According to LAK on r2SCAN geometries, an O atom (bonded to 4 In; 3.80 Å from the defect) at an O vacancy holding one H (charge -1; as H on metal; the missing O was bonded to 2 In and 2 Zn; nearest metals Zn at 1.8 Å, In at 1.8 Å, Zn at 2.3 Å, In at 2.3 Å and Zn at 3.3 Å) in amorphous ternary oxide containing indium and zinc in a mole ratio of 2 to 1 (remark: such values missed their lab check; a learned potential made the glass; the structure isn't a minimum in HSE06; it may ionize in a larger cell; metals trap two of the electrons, and in HSE06 such forms are almost never as stable as charge +1) has a ¹⁷O C_Q of -1.66 MHz.
According to PBE0-D3(BJ)//ωB97X-D3(BJ), the gas-phase ion-pair formation e⁻ + Ru(NH2)(hfac)(CO)2 → Ru(NH2)(hfac)(CO)⁻ + CO⁺ + e⁻ (hfac: hexafluoroacetylacetonato) (remark: not checked against measurements) has a 0 K thermochemical threshold energy of 13.27 eV.
According to r²SCAN, wz-ZnO with a cation-site Cd concentration of 25% ((0001)-oriented film at 0% biaxial strain, single Zn36Cd12O48 special quasirandom structure) (remark: not checked against measurements) has an ε⊥(0) relative to c at fixed strain of 9.73 and a clamped static relative permittivity along the c axis of 10.67.
According to HSE06 on r2SCAN geometries, an O atom (bonded to 3 Ga; 2.07 Å from the defect) at an O vacancy (charge +2; the missing O was bonded to 4 Ga; nearest metals Ga at 2.1 Å, Ga at 2.2 Å, Ga at 2.3 Å, Ga at 2.5 Å and Ga at 3.4 Å) in amorphous Ga2O3 (remark: such values missed their lab check; a learned potential made the glass) has a ¹⁷O C_Q of 5.07 MHz.
According to r2SCAN+rVV10, the reaction In-O + H2 → In-H + H-O of one molecule with one In-O bond in a-InGaZnO4 (attack at In in 6-fold O coordination, breaking a typical 2.26 Å bond to O, which has 2 Zn and 2 In nearest neighbors and bond angles of 90°, 99° and 132° with that bond) (remark: a learned potential made the glass; other bonds change too; reducing the cations instead may be far more favourable) has a ΔE_ZPE for the reaction (starting from the free gas and the empty glass) of 0.24 eV.
At the r²SCAN level, SiC in F-43m (under (110)[1-10] shear, all other stress components relaxed) shows a ΔV/V0 at shear strain γ = 21% of -1.3 %, a ΔV/V0 at shear strain γ = 24.5% of -1.8 %, a ΔV/V0 at shear strain γ = 28% of -2.4 %, a ΔV/V0 at shear strain γ = 31.5% of -3.1 %, a ΔV/V0 at shear strain γ = 35% of -3.8 % and a ΔV/V0 at shear strain γ = 38.5% of -4.5 %.
At the r2SCAN with HSE06 band edges level, a Hf-on-Al substitution in rhombohedral perovskite LaAlO3 (remark: a further charge may be stable; this method missed its lab check) shows a maximum stable charge state of 1 e and a minimum stable charge q_min of 0.00 e.
At the r2SCAN+rVV10 level, Mo(CO)6 on defective single-layer MoS2 (unsupported), with 1 in 16 S sites of the top S layer vacant (molecular adsorption, coverage 0.72 nm⁻²) (remark: at best metastable, as a reacted form is lower in r2SCAN+rVV10) shows a min. nonbonded d(C···S), C in adsorbate, S in surface of 3.52 angstrom.
According to HSE06 on r2SCAN geometries, a Zn atom (bonded to 3 O and 1 H; to 4 O without the defect; 1.74 Å from the defect) at an O vacancy holding two H (charge +2; as one H on metal and a hydroxyl; the missing O was bonded to 1 In and 2 Zn; nearest metals Zn at 1.9 Å, Zn at 2.0 Å, In at 2.2 Å, Zn at 2.7 Å and Zn at 3.1 Å) in amorphous In-Ga-Zn oxide (In:Ga:Zn = 5:1:6) (remark: such values missed their lab check; a learned potential made the glass) has a ⁶⁷Zn quadrupolar coupling constant C_Q of -31.6 MHz.
At the transition-state theory on r2SCAN+rVV10 level, one triplet O2 molecule in a-Al2O3 (diffusion bottleneck in a single cell, its center 1.63 Å from the closest atom of the guest-free glass, closest contact d(O–Al) = 1.92 Å) (remark: not checked against measurements; a learned potential made the glass; bonds of the glass change; the search can miss sites where the gas takes an electron or reacts; for the intact gas, which may also react with the glass; the gas reacts beyond the saddle; the gas is partly an ion, which semilocal DFT favours; some of the gas's spin passes to the glass; a lower path may be missing; uncertain by an order of magnitude or more; a real film may be far more permeable) shows a base-10 logarithm of the gas permeability of that cell in mol/(m·s·Pa) at 25 °C in the dilute limit of -96.4, a base-10 logarithm of the gas permeability of that cell in mol/(m·s·Pa) at 200 °C in the dilute limit of -66.7 and a base-10 logarithm of the gas permeability of that cell in mol/(m·s·Pa) at 400 °C in the dilute limit of -51.6.
According to HSE06 on r2SCAN geometries, an O atom (neighbours Zn at 2.00 Å (which has 4 O), Zn at 2.00 Å (4 O), Zn at 2.06 Å (4 O), Zn at 2.08 Å (3 O), Zn at 2.20 Å (4 O); 4.05 Å from the defect) at an O vacancy holding one H (charge 0; as H on metal; the missing O was bonded to 1 In and 3 Zn; nearest metals Zn at 1.7 Å, Zn at 2.0 Å, Zn at 2.2 Å, In at 2.7 Å and Zn at 3.2 Å) in amorphous ternary oxide containing indium and zinc in a mole ratio of 1 to 5 (remark: a learned potential made the glass) has a s-projected atomic spin population (PAW sphere) of 0.006 electrons and an atomic p spin population (PAW sphere) of 0.083 electrons.
At the harmonic transition-state theory on optB88-vdW//rev-vdW-DF2 level, the reaction Hf(NH3)CpCl* → Hf(NH2)CpCl* + H* on Hf/N-terminated HfN(100) (remark: the same calculation in rev-vdW-DF2 missed its lab check on barriers; the barrier may be too low, as DFT didn't follow the whole path) shows a base-10 logarithm of the forward reaction rate constant in s⁻¹ at 200 °C of 7.4, a base-10 logarithm of the forward reaction rate constant in s⁻¹ at 300 °C of 8.4, a base-10 logarithm of the forward reaction rate constant in s⁻¹ at 400 °C of 9.1 and a log10(k_rev/s⁻¹) at 300 °C, per site at unit coverages of -9.0.
According to HSE06, O interstitial near the Si(001) interface with HfO2 (lower Si(001)/HfO2 interface 2, 0.6 Å into the Si, charge +2 bonded to 2 Si, charge 0 bonded to 2 Si) (remark: one site in one model; a metastable level; this method missed its lab check; includes rebonding) has a vertical (Franck–Condon) transition level from charge state +1 to +2, above EV of Si of 0.02 eV, a lattice relaxation energy following the vertical +1 → +2 transition of 1.05 eV and a configuration-coordinate difference ΔQ between the +2 and +1 charge states of 6.5 amu^½ Å.
According to ωB97M-V//r2SCAN+rVV10, the etch step *Hf + *OH + HF(g) + HF(g) → *Hf-F + HF(g) + H2O(g) (HF turning OH into H2O, with a second HF as the proton's relay) on amorphous HfO2 (6.7 OH/nm²) (simulation cell with a 1.19 nm² cross-section parallel to the surface) (remark: not checked against measurements; one patch of a glass that a learned potential made) has an initial-state coadsorption energy E_coads for both molecules (negative values indicate binding) of -1.32 eV, a reaction energy ΔE = E(separated products) − E(separated reactants) of 0.63 eV, an overall reaction energy at the most favorable site found, separated reactants to separated products of -0.73 eV and a ΔE_rxn (separated reactants → adsorbed products, before desorption) of -1.33 eV.
According to r2SCAN ΔSCF, a Zn atom (neighbours O at 1.91, 2.02 and 2.03 Å; H at 1.54 Å; nearest metal Ga at 3.04 Å; 1.54 Å from the defect) at an O vacancy with one H 3.3 Å away (charge -1; as H on metal; the missing O was bonded to 2 Ga and 1 Zn; the metals nearest to the vacant site are Ga at 1.6 Å, In at 2.0 Å, Ga at 2.2 Å, Zn at 3.3 Å and In at 3.7 Å) in amorphous In-Ga-Zn oxide (In:Ga:Zn = 10:1:1) (remark: not checked against measurements; a learned potential made the glass; it may ionize in a larger cell; metals trap two of the electrons, and in HSE06 such forms are almost never as stable as charge +1; includes a lasting rearrangement of the glass; without the cell's charged background, about 0.2 eV higher per unit of positive charge) has a Zn 2p core-level binding energy shift relative to the Zn average in the defect-free film of -0.16 eV.
According to LC-ωPBE-D3(BJ)/SMD//B3LYP-D4, H3PO4-mediated Si–N bond cleavage in the SiF3-N(SiH3)2 cluster model of SiN_x in water (extra explicit waters: 4, etchant: 1 M, mechanism: associative) (remark: this method missed its lab check) has a ΔGPC relative to isolated reactants (T = 25 °C) of -16.1 kJ/mol.
At the RPBE//rev-vdW-DF2 level, AlH(CH3)2 adsorbed on the Rh-precovered (15.8 nm⁻²), Al/Rh-terminated (110) surface of RhAl (1.01 nm² of surface per periodic cell) (remark: the same calculation in rev-vdW-DF2 missed its lab check on clean surfaces; a bond is so stretched that an adsorbate may be little more than its pieces; a pose with a barely broken bond is lower; an adsorbed state may be short-lived; it may split as it lands) shows an adsorption energy E_ads (negative = bound) of -2.22 eV and an adsorption energy penalty vs. the clean surface (positive = weaker binding) of -0.53 eV.
According to r2SCAN+rVV10//rev-vdW-DF2, the reaction Cu(Me-amd)* → Cu(CH3NC(CH2)NCH3)* + H* on Al/Cu-terminated θ-CuAl2(101) (Me-amd: N,N'-dimethylacetamidinate) (remark: this method puts whole depositions too far uphill) has a reaction energy with each species adsorbed separately of 0.71 eV.
According to RPBE//r2SCAN+rVV10, the reaction Zn* + 2 F* + TMEDA(g) → ZnF2(TMEDA)(g) (TMEDA = tetramethylethylenediamine) at the added Zn atom (originally bonded to 5 F) on ZnF2(110) with a single extra ZnF2 formula unit (simulation cell with a 1.65 nm² cross-section parallel to the surface) (remark: not checked against measurements) has a ΔE_rxn per atom removed (overall reaction) of -0.36 eV.
At the r2SCAN-D4//ωB97X-D3(BJ) level, the gas-phase dissociative electron attachment e⁻ + YEt2(NH2) → YEt(NH2) + C2H5⁻ (remark: not checked against measurements) shows a 0 K thermochemical threshold energy of 2.98 eV.
At the r2SCAN+rVV10 level, zinc blende Zn0.67Mg0.33O with Al on 4.17% of the cation sites and compensating vacancies on 2.08% of the cation sites (stress-free, one quasi-random Zn29Mg16Al2O48 cell) shows an effective coordination number around O of 3.8 and an average bond distance of O to its bonded neighbors of 1.951 angstrom.
According to r²SCAN, the Sr–vacancy complex (Sr(Hf)–V(O)) in ordered Hf0.5Zr0.5O2 in Pc (polar orthorhombic phase, Hf and Zr in alternate (001) planes, charge -2, on the O site with 2 Hf at 2.04 to 2.13 Å and 1 Zr at 2.17 Å, atom: Sr with 7 O at 2.34 to 2.96 Å, part of the defect) (remark: the vacancy's electrons may be shared out unevenly) has a QTAIM atomic charge of Sr in the ground state of 1.51 e.
According to LDA, a rutile TiO2 supercell (16 formula units) with 1 B substituting for Ti and 1 F for O (stress-free P1 phase, most stable arrangement tested, ideal rutile frame with a ≤ b, single-domain state at fixed strain and 0 K) (remark: the same calculation in r2SCAN+rVV10 missed its lab check; the rutile cell can't hold a distortion that may lower it; the cell is polar, so this may be a frozen ferroelectric's response; undoped rutile TiO2 comes out much too soft) has a mean static relative permittivity of 113, a static dielectric tensor component εaa of 93.0, an εb(0) of 98.8 and a static relative permittivity along the c axis of 147.
According to LAK on r2SCAN geometries, amorphous indium gallium zinc oxide with an atomic ratio of In:Ga:Zn = 3:2:1 (defect-free) (remark: such values missed their lab check, which had only other elements; a learned potential made the glass) has a mean ¹¹⁵In NQCC magnitude (C_Q, average of 8 quenched configurations) of 203 MHz, an average magnitude of the ¹¹⁵In quadrupole coupling constant C_Q, lowest of 8 melt-quenched structures of 186 MHz, a mean absolute ¹¹⁵In quadrupolar coupling constant C_Q (maximum of 8 quenched samples) of 219 MHz and a 1σ spread in mean magnitude of C_Q for ¹¹⁵In between 8 independently quenched samples of 13 MHz.
At the r2SCAN on HSE06 geometries level, Cl on O's site next to N on O's site in monoclinic ZrO2 in P21/c (charge +1, spin 1/2, on the O site with 3 Zr at a mean 2.09 Å and the O site with 3 Zr at a mean 2.09 Å, about C1 symmetry, nucleus: Zr with 5 O at 2.04 to 2.24 Å, 1 N at 2.16 Å and 1 Cl at 2.63 Å, 2.16 Å from the atom with the most spin) (remark: this charge is never the stable one; the isotropic part is numerically unsure by about 3 MHz; the isotropic part lacks core polarization; in a test radical the isotropic part was over 25% off the all-electron value) shows a ⁹¹Zr isotropic hyperfine coupling constant of 15.1 MHz.
According to r2SCAN with semicore states, an In atom (bonded to 5 O at 2.07 to 2.22 Å) in amorphous ternary oxide containing indium and zinc in a mole ratio of 1 to 2 (quenched structure 6, no defects) (remark: such values missed their lab check, which had only other elements; a learned potential made the glass) has a C_Q(¹¹⁵In) of 418 MHz.
According to optB88-vdW//rev-vdW-DF2, CH3CH2OH* dissociation to CH3CHOH* + H* on CO/Mo(110) with 10.7 CO species/nm² (1.12 nm² of surface per periodic cell) (remark: the same calculation in rev-vdW-DF2 missed its lab check on clean surfaces' barriers; it binds differently on the clean surface) has a transition-state destabilisation relative to the clean surface, both energies referenced to the gas (positive = less stable) of 1.11 eV.
According to transition-state theory on RPBE//r2SCAN+rVV10, the reaction SnH2* → SnH* + H* (decomposition of an adsorbed fragment; the group's H moves to a surface Ge atom that is two bonds from its site) bridging the two atoms of one dimer (Ge and Ge) on otherwise clean Ge(001)-2×1 (2.56 nm² cell) (remark: r2SCAN+rVV10 missed its lab check on barriers) has a decadic logarithm of the kinetic constant for passing over the barrier, k in s⁻¹, at 300 °C of 9.0, a decadic logarithm of the kinetic constant for passing over the barrier, k in s⁻¹, at 400 °C of 9.5 and a decadic logarithm of the kinetic constant for passing over the barrier, k in s⁻¹, at 500 °C of 9.9.
At the r²SCAN level, Cu diffusion along the coincidence interface of Ru(0001) with Ta-terminated WC-type TaN(0001) (matched at 16:13 surface cells, rotated by 13.9°, TaN strained by 2.2% and 2.2%) (remark: this method missed its lab check; an idealized interface; metastable, as the host can rebuild around the defect) shows a relative energy of the substitutional Cu–vacancy pair on Ru sites, referenced to the most stable Cu state there of 1.48 eV.
According to HSE06 ΔSCF, a Si atom (bonded to 1 F at 1.62 Å and 3 Si at 2.34 to 2.37 Å; bonded to the added F; 1.0 Å into the Si0.75Ge0.25 from the interface) at a Si dangling bond (backed by three Si, a centre of the Pb family) with added F (charge 0; 0.3 Å into the Si0.75Ge0.25 from the interface) in a stack of SiO2 on Si0.75Ge0.25(110) strained to Si (remark: atoms' shifts narrowly missed their lab check; one small model of the interface; the frozen core made Si's shifts 12% too large in test molecules) has a change in the same atom's Si 2p binding energy on introducing the defect of 0.98 eV.
According to r²SCAN, an O atom (bonded to 1 Ga and 2 Zn; 3.36 Å from the defect) at an O vacancy holding one H (charge -1; as H on metal; the missing O was bonded to 3 Ga and 1 Zn; nearest metals Ga at 1.6 Å, Ga at 1.7 Å, Ga at 2.3 Å, Zn at 2.6 Å and Ga at 3.4 Å) in amorphous ternary oxide containing gallium and zinc in a mole ratio of 5 to 1 (remark: such values missed their lab check; a learned potential made the glass; metals trap two of the electrons) has a ¹⁷O C_Q of 5.06 MHz and an electric field gradient asymmetry parameter of 0.77.
According to RPBE, the Ag monomer at an A step (square microfacet) on Ti(0001) (remark: the same calculation in r2SCAN+rVV10 missed its lab check on metal adatoms) has an adsorption energy of the adatom attached to the step from the lower terrace, free-atom reference (negative = bound) of -2.770 eV.